Simulation summary

clean (010) face of orthorhombic NiSi (Pnma, shortest axis b), surface Ni atom (bonded to 4 Si, and to C and Al of the adsorbate; 0.3 Å above the adsorbate-free surface's top heavy atom) beside intact adsorbed AlMe2(OiPr), coverage 0.44 per nm² by RPBE ΔSCF on r2SCAN+rVV10 geometries (remark: its lab check passed, but had no case like this; the thin slab distorts; the surface is metastable, as it has a lower form; its calibration, in a metal, may not carry over; at best metastable, as a reacted form is lower) -> Ni 2p3/2 binding energy (referenced to the Fermi level, calibrated to one measured line) 852.87 eV